Simulation summary

DFT-r2SCAN gives Cu at the coincidence interface of Rh(111) with TiN(001) (most stable site, one solute atom per 1.00 nm², matched at 16:11 surface cells, rotated by 4.3°, TiN strained by 2.4% and -0.8%) (remark: an idealized interface, with no sites tried inside the TiN) a r_min(Cu–Rh) measured from the solute of 2.61 angstrom, a net Bader charge of the Cu solute of 0.24 e, an atomic magnetic moment of the Cu solute, Hirshfeld partitioning of 0.00 Bohr magnetons and a volume of the Voronoi polyhedron around the Cu solute of 13.4 Å³.
DFT-r2SCAN gives an O atom (neighbours Ga at 1.78 Å (which has 4 O), Zn at 1.89 Å (4 O), Zn at 1.94 Å (4 O); H at 2.30 Å; 2.3 Å from the defect) at interstitial H (charge -1; as H on metal; nearest metals Zn at 1.6 Å, Zn at 1.8 Å, Zn at 2.6 Å, Ga at 2.9 Å and Ga at 3.4 Å) in amorphous In-Ga-Zn oxide (In:Ga:Zn = 1:3:6) (remark: such values missed their lab check; a learned potential made the glass; usually not the lowest form at this charge; includes a lasting rearrangement of the glass) a nuclear quadrupole coupling constant C_Q of ¹⁷O of 5.37 MHz and a quadrupole asymmetry parameter η of 0.42.
r²SCAN+rVV10 predicts that a single Co adatom on 1 ML pseudomorphic Cu/Ru(0001) (remark: functionals disagree on its spin; the added element's arrangement is assumed) has a hcp-site energy referenced to the fcc site of 0.013 eV.
LAK with a full core hole on r²SCAN geometries gives an O atom (neighbours Zn at 1.93 Å (which has 4 O), Zn at 2.03 Å (4 O), Zn at 2.05 Å (4 O), In at 2.22 Å (6 O)) in a-In-Zn-O (cation ratio In:Zn = 2:1) (defect-free, quenched sample 1, 1 eV broadening, energy scale calibrated to ZnO's measured peak) (remark: not checked against measurements; a learned potential made the glass) an oxygen K-edge photoabsorption cross section at peak 1 of 3 of 1.14 Mb, an O K-edge XAS peak cross-section (peak 2 of 3) of 0.48 Mb and an O K-edge absorption cross section at the 3rd of 3 peaks of 0.39 Mb.
r²SCAN on HSE06 geometries predicts that the F–P complex (F_C–P_C) in 4H-SiC (4H polytype, charge +1, spin 1/2, on the quasi-cubic site of C and the quasi-cubic site of C, about C1 symmetry, nucleus: C with 4 Si at 1.88 to 1.89 Å, 4.95 Å from the atom with the most spin) has a local spin population from Voronoi analysis of 0.038 electrons.
LAK on r²SCAN geometries predicts that the 24 Ga atoms in a-Ga-Zn-O (cation ratio Ga:Zn = 1:2) (defect-free, quenched sample 6) (remark: such values missed their lab check; a learned potential made the glass) has a site-averaged absolute value of C_Q for ⁷¹Ga (all Ga sites) of 15.7 MHz, a mean abs(C_Q) of ⁷¹Ga (20 sites, Ga–O CN = 4) of 15.4 MHz and a mean abs(C_Q) of ⁷¹Ga (4 sites, Ga–O CN = 5) of 17.4 MHz.
TASK gives a single Ge vacancy in the near-interface region of HfO2 on (001)-oriented Ge (7.5 Å into the Ge from interface 1, the upper (001) face of Ge against HfO2, at a site bonded to 4 Ge) (remark: one site in one model; one charge is only metastable; not converged with the cell's size; an unsure charge correction; the same calculation in HSE06 missed its lab check) a -3/-4 CTL with respect to the VBM of Ge of 1.05 eV.
DFT-r2SCAN gives a Ga atom (bonded to 4 O; 3.46 Å from the defect) at an O vacancy holding one H (charge -1; as H on metal; the missing O was bonded to 2 Ga and 1 Zn; nearest metals Ga at 1.5 Å, Ga at 1.7 Å, Zn at 2.1 Å, Zn at 3.2 Å and Zn at 3.4 Å) in amorphous In-Ga-Zn oxide (In:Ga:Zn = 1:1:2) (remark: not checked against measurements; a learned potential made the glass; metals trap two of the electrons, and in HSE06 such forms are almost never as stable as charge +1; without the cell's charged background, about 0.2 eV higher per unit of positive charge; with the core hole its sign may differ) a ΔE_B(Ga 1s, initial state) with respect to the pristine-film Ga average of 0.09 eV and an initial-state chemical shift of the Ga 1s XPS binding energy from the same atom's defect-free value of -0.12 eV.
DFT-r2SCAN predicts that the recoil ejection of H from the surface of non-crystalline Al2O3 with OH, in reconstructed form (kick along the outward normal to the H atom, which has 1 H-O bond to the surface and is outermost, 1.11 nm² cell at 0 K) (remark: not checked against measurements; a learned potential made the glass) has an energy required to fully detach neutral H without re-optimisation of any atomic positions of 5.50 eV.
transition-state theory with Eckart tunneling on ωB97M-V//ωB97X-D3(BJ) gives the gas-phase protolysis Rh(cod)Cp + HBr → Rh(cod)Br + CpH (cod: 1,5-cyclooctadiene) (remark: this method missed its lab check on rates) a log10 k at 100 °C (high-pressure limit, k in cm³ molecule⁻¹ s⁻¹) of -22.9, a log10 k at 200 °C (high-pressure limit, k in cm³ molecule⁻¹ s⁻¹) of -21.0, a log10 k at 300 °C (high-pressure limit, k in cm³ molecule⁻¹ s⁻¹) of -19.8 and a log10 k at 400 °C (high-pressure limit, k in cm³ molecule⁻¹ s⁻¹) of -18.9.
HSE06 on r²SCAN geometries gives an In atom (with a share of the trapped electrons; neighbours O at 2.10, 2.13, 2.18 and 2.47 Å; H at 2.29 Å; nearest metal In at 3.18 Å; 1.85 Å from the defect) at an O vacancy holding one H (charge -1; as H on metal; the missing O was bonded to 4 In; nearest metals In at 1.9 Å, In at 1.9 Å, In at 2.2 Å, In at 2.7 Å and In at 3.9 Å) in amorphous In-Ga-Zn oxide (In:Ga:Zn = 4:1:1) (remark: such values missed their lab check, which had only other elements; a learned potential made the glass; it may ionize in a larger cell; metals trap two of the electrons, and in HSE06 such forms are almost never as stable as charge +1) a ¹¹⁵In quadrupole coupling C_Q (eQV_zz/h) of 273 MHz and a quadrupole asymmetry parameter η of 0.05.
CCSD(T) with a fixed core hole on r²SCAN+rVV10 geometries gives a P atom (bonded to 2 H and C) of gaseous (tert-butyl)phosphine (PH2(tBu)) (isolated molecule) a P 2p3/2 binding energy shift relative to P bonded to 3 H in gas-phase PH3 of -0.94 eV.
PBEsol on r²SCAN geometries predicts that interstitial Zn in amorphous Ti42Si8N50 (relaxed from the largest voids, mean over sites) (remark: the same calculation in r2SCAN missed its lab check; a learned potential made the glass; the glass settled further at some sites; other atoms move most in some hops; some hops don't start from their lowest state; single hops understate the barrier to diffusion) has a migration barrier of the lowest-energy single hop, relative to its starting site of 1.76 eV and a saddle-point solution energy of the lowest-barrier hop vs. bulk Zn of 2.11 eV.
rev-vdW-DF2 gives the reaction Ru(acac)2(CO)2* → Ru(CH3C(O)CC(CH3)O)(acac)(CO)2* + H* on Al-terminated RuAl(100) (acac: acetylacetonate) (remark: this method missed its lab check; the barrier may be far too high, as the path may not begin at the reactant's lowest pose) an activation energy (E_a) relative to the adsorbed reactant state of 1.28 eV.
HSE06 on r²SCAN geometries gives an O atom (neighbours Ga at 1.89 Å (which has 4 O), In at 2.21 Å (4 O), In at 2.30 Å (6 O), In at 2.35 Å (4 O); 2.48 Å from the defect) at an O vacancy holding two H (charge 0; as two H on metals; the missing O was bonded to 1 In and 2 Ga; nearest metals Ga at 2.0 Å, In at 2.1 Å, Ga at 2.5 Å, In at 3.0 Å and Ga at 3.4 Å) in amorphous oxide with a metal composition of In:Ga:Zn = 2:3:1 (remark: such values missed their lab check; a learned potential made the glass) a nuclear quadrupole coupling constant C_Q of ¹⁷O of -1.94 MHz and a quadrupole asymmetry parameter η of 0.83.
transition-state theory on r²SCAN+rVV10 gives the reaction N-H* + MgCp2 → N-Mg(C5H5)* + CpH (first ligand exchange) on α-cristobalite SiO2(101) with 4.9 NH2 per nm² (1.63 nm² cell) (remark: this method missed its lab check on barriers; the surface is metastable, as it has a lower form) a log10 of the rate constant (s⁻¹) for reaction from the adsorbed state at 100 °C of 2.6, a log10 of the rate constant (s⁻¹) for reaction from the adsorbed state at 200 °C of 4.8, a log10 of the rate constant (s⁻¹) for reaction from the adsorbed state at 300 °C of 6.2 and a log10 of the rate constant (s⁻¹) for reaction from the adsorbed state at 400 °C of 7.2.
HSE06-D3(BJ)//r²SCAN+rVV10 predicts that the etch step (*Ge)2(*GeCl)SiCl + Cl2(g) → (*Ge)(*GeCl)SiCl2 + *GeCl (Cl2 breaking the Si-Ge back bond) on Cl-terminated Si0.5Ge0.5(100)-(2×1) with one Cl per dimer atom (at the Si that starts bonded to Cl at 2.04, Ge at 2.38, Ge at 2.39 and Ge at 2.46 Å, whose 2.39 Å bond breaks, 1.22 nm² cell) (remark: not checked against measurements; one random arrangement of the alloy) has a product energy relative to the separated reactants of -1.50 eV.
r²SCAN+rVV10 gives a free-standing (001) film of 6 cation layers cut from polar orthorhombic (Pca21) ZrO2 (polar axis c, 1×2 cell, with 2 × (OH⁻ added on the positive face and H⁺ added on the negative face), doped with 1 N for O and 1 F for O per 53 Å² cell, dopants in the outermost cation layer at the polarization's positive face) (remark: not checked against measurements; includes a lasting rearrangement of the host) a shortest d(N–F) of 2.95 angstrom and a bond-vector change averaged over bonds far from the dopants of 0.00 angstrom.
binary-encounter-Bethe (BEB) theory on Hartree-Fock orbitals with an ωB97M-V threshold gives gaseous CoFCl(tmeda) (name: chlorofluoro(tetramethylethylenediamine)cobalt) (remark: not checked against measurements) a total cross section for ionization by electron impact at 10 eV of 0.0747 Å², a total cross section for ionization by electron impact at 12 eV of 0.591 Å², a total cross section for ionization by electron impact at 15 eV of 2.22 Å², a total cross section for ionization by electron impact at 20 eV of 6.84 Å², a total cross section for ionization by electron impact at 30 eV of 14.7 Å² and a total cross section for ionization by electron impact at 50 eV of 22.4 Å².
r²SCAN+rVV10 predicts that a shorted capacitor of polar (Pca21) Hf0.5Zr0.5O2 (001) between Mo(110) electrodes (8 cation planes thick, ordered alloy, bcc Mo strained to fit the film, abrupt single-domain model, polarization counted from cubic fluorite, with Mo in place of all the outermost cations and 1 O added for each outermost cation at its top interface, polarized toward the top interface) (remark: not checked against measurements) has an out-of-plane electric field E_film (negative if opposed to the polarization P) of 4.1 MV/cm.
r²SCAN ΔSCF on r²SCAN+rVV10 geometries gives a C atom (in C12H9Co2O6; bonded to 2 C, and to 2 Pt of the surface) of reacted dicobalt hexacarbonyl tert-butylacetylene (split into C12H9Co2O6 (on Pt) and H (on Pt)) on clean (111) surface of platinum (coverage 0.94 per nm²) (remark: not checked against measurements; other products may be lower) a core-level C 1s binding-energy shift (relative to C bonded to 2 C and 2 Co in gaseous CCTBA, after adding the adsorbate-free surface's work function) of -0.65 eV, an initial-state part of the C 1s shift (relative to C bonded to 2 C and 2 Co in gaseous CCTBA, after adding the adsorbate-free surface's work function) of 1.72 eV and a final-state (screening) part of the C 1s shift (relative to C bonded to 2 C and 2 Co in gaseous CCTBA, after adding the adsorbate-free surface's work function) of -2.37 eV.
r²SCAN on HSE06 geometries predicts that the Al–Li complex (Al_Ga–Li_Ga) in hexagonal GaN (charge -1, spin 1/2, about C1 symmetry, nucleus: Ga with 4 N at 1.93 to 1.97 Å, 1.94 Å from the atom with the most spin) has an e²qQ/h for ⁶⁹Ga of 15.0 MHz and a local spin population from Voronoi analysis of -0.007 electrons.
HSE06 on r²SCAN geometries predicts that an O atom (neighbours Ga at 1.87 Å (which has 4 O), In at 2.07 Å (5 O), In at 2.24 Å (6 O); 1.81 Å from the defect) at an O vacancy (charge +2; the missing O was bonded to 2 In and 1 Ga; nearest metals Ga at 2.1 Å, In at 2.3 Å, In at 3.2 Å, In at 3.2 Å and Zn at 4.0 Å) in low-density a-InGaZnO4 (ρ = 4.75 g/cm³) (remark: such values missed their lab check; a learned potential made the glass; includes a lasting rearrangement of the glass) has a nuclear quadrupole coupling constant C_Q of ¹⁷O of 6.29 MHz and a quadrupole asymmetry parameter η of 0.38.
DFT-PBEsol gives one Ru adatom on the Ag(111) surface biaxially compressed by 1.5% (remark: the same calculation in r2SCAN+rVV10 missed its lab check on metal adatoms) an adsorption energy relative to the free atom (negative = bound) of -3.034 eV.
DFT-PBEsol predicts that hexagonal YMg2Cu9 (P63/mmc, no. 194) (r2SCAN structure) has a mean Fermi velocity v_F of 5.39 ×10⁵ m/s.
DFT-HSE06 predicts that the Mg–vacancy complex (Mg_B–V_B) in zinc-blende BN (charge -1, spin 1/2, about C1 symmetry, nucleus: N with 3 B at 1.51 to 1.53 Å, with the most spin) (remark: the ground state is unsure) has a smallest-magnitude principal value of the ¹⁴N hyperfine tensor of 12.6 MHz, a ¹⁴N A-tensor eigenvalue of intermediate magnitude of 12.7 MHz, a principal ¹⁴N hyperfine coupling constant of largest magnitude of 110 MHz and a core polarisation term of the ¹⁴N isotropic HFCC of -32.3 MHz.
r²SCAN+rVV10 predicts that the band of the bend of OH bonded to Al (2 modes per cell) at the reacting site after the step O-H* + HfCl4 → O-HfCl3* + HCl on OH/H-terminated AlN(10-10) (one OH on each surface Al, one H on each surface N) (0.9 nm² cell) (remark: not checked against measurements; the product may have lower forms) has an IR intensity per cell with the field normal to the surface of 26 km/mol.
ωB97M-V/SMD//B3LYP-D4 gives acid hydrolysis of the Si–O bond in SiF3-OAl(OH)2(H2O) (aluminum silicate cluster model) with H3O⁺ in aqueous solution (3 further explicit waters, etchant at 1 mol/L, associative path) (remark: this method missed its lab check; the metal has fewer neighbors than in many solids, so may react far more easily than its film; the metal may hold too few waters; forms with a further bridge, which can be much lower, were left out) a Gibbs free energy barrier at 25 °C (largest rise from the reactants or any preceding minimum) of 41.8 kJ mol⁻¹ and a log10(k_Eyring/s⁻¹) per bond at 25 °C with 1 mol/L etchant of 5.5.
r²SCAN+rVV10 predicts that calcium and niobium co-doped GaN, rocksalt phase, at 33.3% and 16.7% of the cation sites, respectively (stress-free, one quasi-random Ga24Ca16Nb8N48 cell) has an average volume per cation of 23.83 Å³.
r²SCAN+rVV10 gives the reaction N-Zr(NEtMe)3* + NH3 + NH3 → N-Zr(NH2)(NEtMe)2* + HNEtMe + NH3 (co-reactant's ligand exchange; following N-H* + Zr(NEtMe)4 → N-Zr(NEtMe)3* + HNEtMe; the grafted Zr is bonded to one NH and one NH2 of the surface) on β-Si3N4(0001) (NH2: 6.0/nm², NH: 6.0/nm²) (1.50 nm² cell) a slab HOMO energy vs. vacuum after reaction (any gas-phase product removed) of -4.27 eV, a lowest unoccupied orbital energy of the slab on the vacuum scale after the step, once any gaseous product has left of -0.63 eV and a shift in the cell's dipole toward the vacuum after the step and purge of any gaseous product, referenced to the pre-step surface of 0.41 e Å.
HSE06 on r²SCAN geometries predicts that a Ga atom (bonded to 4 O; 3.55 Å from the defect) (the lower in coupling of 2 such) at an O vacancy with one H 2.2 Å away (charge -1; as H on metal; the missing O was bonded to 2 In and 1 Zn; the metals nearest to the vacant site are Zn at 1.7 Å, In at 2.0 Å, In at 2.4 Å, Zn at 2.9 Å and Ga at 3.5 Å) in amorphous In-Ga-Zn oxide (In:Ga:Zn = 2:1:2) (remark: such values missed their lab check; a learned potential made the glass; metals trap two of the electrons, and in HSE06 such forms are almost never as stable as charge +1) has a gallium-71 quadrupolar coupling C_Q of -20.6 MHz.
DFT-r2SCAN gives interstitial Mg in amorphous Y2O3 (charge +2, Fermi level at mid-gap, mean over cells' lowest sites) (remark: not checked against measurements; a learned potential made the glass) a dissolution energy relative to bulk Mg of -2.82 eV and a dissolution energy with respect to a free Mg atom of -4.53 eV.